- CaZn2PSb (P2/m, No. 10), using the CaZn2PAs cell parameters: PBE electronic DOS in a window of about ±0.2 eV centered on the Fermi energy 0.317 states/eV per atom